Compound  System  Functional  Cl–W–O valence angle [degrees]  N–W–O valence angle [degrees]
gaseous WOCl4(py)  name: tetrachlorooxo(pyridine)tungsten  ωB97X-D3(BJ)  98  180